Relaxed structures from a DFT study of a regular Al-O bond near the interface of Al2O3 on cation-terminated In0.5Ga0.5As(001)

They can include metastable forms and reference structures, such as a clean host or a free molecule. Learned potentials proposed many of the starting structures, and made any amorphous part.

A reaction's end (Al58As48FGa28H3In28O98), relaxed in HSE06:
264
Lattice="11.849 0 0 0 11.7451 0 0.4268 0.5867 31.418" pbc="T T T"
In 6.5 5.639 0.031
In 0.483 0.115 0.078
Ga 9.074 3.143 0.088
O 7.85 10.587 0.136
Ga 2.651 3.316 0.244
In 11.419 6.605 0.281
In 6.131 0.06 0.478
Ga 2.906 9.172 0.846
Ga 8.955 9.273 0.841
As 4.385 4.736 1.524
As 7.641 1.818 1.663
As 10.249 4.712 1.661
As 1.675 1.677 1.838
As 1.537 7.478 1.829
As 7.518 7.466 1.754
As 10.542 10.778 1.874
As 4.42 10.625 2.015
In 11.885 3.222 3.124
In 5.924 3.271 3.085
Ga 9.021 0.371 3.219
Ga 3.101 6.088 3.183
Ga 8.88 6.078 3.245
In 5.993 8.962 3.291
In 0.073 9.123 3.313
Ga 3.004 0.348 3.4
As 1.682 4.639 4.623
As 7.63 10.545 4.617
As 4.463 1.802 4.718
As 10.308 1.839 4.716
As 7.514 4.636 4.696
As 4.333 7.59 4.734
As 10.296 7.579 4.672
As 1.673 10.55 4.793
In 6.035 0.247 6.125
In 0.095 6.129 6.102
Ga 8.952 9.082 6.127
In 11.881 0.311 6.166
Ga 3.03 3.22 6.15
Ga 8.916 3.232 6.182
In 5.971 6.139 6.174
Ga 3.018 9.078 6.225
As 7.578 1.732 7.638
As 1.66 1.759 7.622
As 4.375 4.674 7.636
As 10.332 4.692 7.601
As 1.633 7.597 7.639
As 7.574 7.637 7.611
As 4.418 10.559 7.622
As 10.298 10.551 7.614
Ga 8.973 6.17 9.048
Ga 3.027 0.274 9.069
Ga 8.947 0.269 9.098
In 5.973 3.204 9.094
In 11.898 3.211 9.093
Ga 3.01 6.133 9.088
In 5.98 9.087 9.107
In 11.871 9.072 9.087
As 7.608 4.699 10.5
As 4.388 7.578 10.547
As 1.631 10.553 10.516
As 4.382 1.732 10.559
As 10.323 1.731 10.571
As 1.629 4.696 10.565
As 10.308 7.595 10.582
As 7.574 10.556 10.567
Ga 2.965 9.039 11.944
In 11.913 0.247 12.045
In 6.017 0.316 12.039
Ga 2.996 3.209 11.986
Ga 8.956 3.253 11.991
In 6.056 6.162 12.002
Ga 8.917 9.065 12.023
In 11.91 6.142 12.084
As 4.351 10.506 13.337
As 4.468 4.63 13.396
As 1.612 1.797 13.497
As 7.616 1.827 13.487
As 10.272 4.696 13.544
As 7.578 7.62 13.548
As 1.62 7.669 13.537
As 10.289 10.507 13.475
Ga 3.148 6.159 14.767
Ga 2.989 11.934 14.768
Ga 8.962 0.291 14.894
In 5.941 9.172 14.895
In 11.719 3.115 15.03
In 5.976 3.214 15.008
Ga 8.983 6.196 15.09
In 11.686 8.962 15.073
As 1.88 4.49 16.11
As 1.532 10.621 16.247
As 4.576 1.343 16.297
As 7.429 10.782 16.311
As 4.431 7.575 16.352
As 10.311 1.547 16.575
As 7.602 4.604 16.562
As 10.366 7.436 16.736
Ga 3.029 2.749 17.41
Ga 2.857 9.038 17.525
Ga 8.781 9.152 17.48
In 6.406 6.588 17.781
In 0.443 0.434 18.059
Ga 8.827 2.869 18.068
H 5.286 3.246 18.128
O 1.538 7.79 18.214
In 6.124 0.356 18.339
In 1.705 5.731 18.256
O 7.378 8.27 18.399
O 1.646 2.157 18.545
O 4.491 3.63 18.515
O 7.833 1.505 18.973
H 9.661 3.74 19.04
O 3.1 10 19.008
O 8.779 10.214 19.139
O 4.287 0.8 19.632
O 3.372 5.793 19.571
Al 0.943 8.342 19.74
O 5.84 10.426 19.742
O 0.801 4.623 19.79
Al 4.912 4.838 19.809
O 5.799 6.394 19.783
Al 7.268 9.379 19.787
F 6.691 4.169 19.903
O 11.343 9.265 19.869
O 11.707 11.718 19.984
Al 1.208 2.926 20.08
Al 4.076 10.835 20.141
Al 10.19 10.67 20.161
O 11.894 7.074 20.686
Al 8.047 1.405 20.792
O 11.529 2.491 20.817
Al 4.371 2.098 20.858
O 2.327 8.253 20.866
O 6.247 2.004 21.001
Al 3.192 6.762 21.012
O 9.64 0.506 21.125
O 2.638 2.856 21.11
O 4.723 3.937 21.336
Al 0.491 5.52 21.262
O 7.216 8.341 21.259
Al 6.214 6.865 21.426
O 8.62 3.039 21.474
Al 10.934 8.423 21.484
O 9.573 9.659 21.537
Al 11.48 0.836 21.65
Al 6.809 3.673 21.732
O 3.221 10.59 21.779
Al 10.332 3.262 21.924
O 2.163 5.645 21.986
O 7.438 11.857 21.989
O 4.561 6.953 22.068
O 10.957 4.921 22.185
O 4.336 1.062 22.344
O 6.942 5.474 22.287
O 1.291 0.901 22.428
Al 3.091 4.083 22.439
Al 2.203 9.22 22.369
O 9.859 7.428 22.517
O 0.389 9.114 22.531
Al 8.463 8.615 22.575
Al 6.069 1.049 22.653
Al 9.049 11.455 22.841
Al 2.853 11.971 22.96
O 10.915 11.462 23.061
O 11.062 2.341 23.25
O 6.62 2.727 23.293
Al 10.306 6.029 23.472
O 1.628 3.757 23.602
O 2.855 8.108 23.61
O 4.179 4.769 23.683
Al 1.086 2.064 23.806
Al 3.793 6.572 23.825
O 8.576 9.968 23.771
Al 11.891 10.281 23.842
O 7.573 7.682 23.863
O 8.907 1.171 23.956
Al 7.336 5.95 23.98
O 1.894 10.412 24.041
O 8.986 5.167 24.213
O 6.258 0.503 24.421
O 2.793 1.303 24.417
O 11.771 6.36 24.421
Al 7.407 1.834 24.564
Al 1.199 5.105 24.733
O 5.232 6.823 24.79
Al 10.346 1.704 24.914
Al 2.439 9.013 25.065
Al 5.06 4.723 25.241
O 6.826 4.821 25.23
O 2.639 5.944 25.249
Al 8.171 8.931 25.156
O 11.081 9.58 25.234
O 12.114 1.481 25.251
O 6.37 9.576 25.436
O 9.496 7.582 25.555
Al 8.562 4.168 25.721
Al 11.431 7.79 25.692
O 10.267 3.39 25.793
Al 3.721 1.512 25.913
Al 5.409 8.183 25.918
Al 6.132 11.271 25.889
O 4.636 3.085 25.972
O 7.869 2.546 26.053
O 1.28 8.339 26.175
O 3.745 8.813 26.198
O 9.778 0.522 26.302
O 1.052 4.324 26.319
O 4.623 11.864 26.56
O 8.627 9.71 26.722
Al 10.315 10.527 26.7
Al 0.769 1.081 26.855
O 4.543 5.396 26.92
Al 2.638 5.133 27.024
O 11.168 6.603 27.05
Al 11.439 3.687 27.105
Al 9.403 6.684 27.066
O 6.605 7.5 27.092
O 12.127 11.205 27.061
O 2.419 1.52 27.152
O 8.74 5.081 27.254
O 6.984 12.081 27.256
Al 8.489 1.317 27.384
Al 2.625 8.136 27.573
Al 4.866 3.707 27.735
O 11.574 2.094 27.886
O 1.943 6.494 27.97
Al 5.619 6.362 28.126
Al 7.663 8.857 28.061
O 3.115 3.849 28.22
O 10.858 9.478 28.213
Al 12.137 6.236 28.446
O 4.195 7.61 28.373
Al 5.439 12.172 28.373
O 4.926 2.145 28.483
O 8.785 2.713 28.525
O 6.279 4.651 28.468
O 8.894 7.485 28.485
O 6.108 9.722 28.484
Al 0.397 10.44 28.612
Al 8.015 4.257 28.72
O 11.769 4.527 28.691
O 1.993 9.562 28.667
Al 3.099 1.997 28.779
O 9.25 12.103 28.861
Al 10.609 1.407 29.246
O 3.741 11.941 29.16
Al 5.209 8.582 29.432
Al 10.026 8.501 29.465
O 8.486 9.538 29.523
O 11.476 7.216 29.683
O 11.787 11.784 29.724
O 6.17 7.118 29.761
Al 3.052 10.504 29.753
Al 8.07 11.186 29.787
O 1.726 2.156 29.93
O 6.522 12.068 29.855
Al 0.638 3.556 30.027
O 8.307 4.77 30.445
O 10.889 2.699 30.565
O 4.182 9.391 30.578
H 4.122 3.252 30.693
O 1.485 4.663 31.08
O 10.451 8.796 31.197
O 2.152 10.794 31.233
